Calculated properties

| Crystal | Symmetry | Theory | Remark | net sheet magnetisation of a free-standing layer [μB per nm²] |
|---|---|---|---|---|
| erbium(II) chloride | P63/mmc | vdW-DF-cx | 4f moments left out | 8.8 |
| barium neodymium nitride (Ba2NdN2) | R-3m | r2SCAN+rVV10 | 4f moments left out | 0 |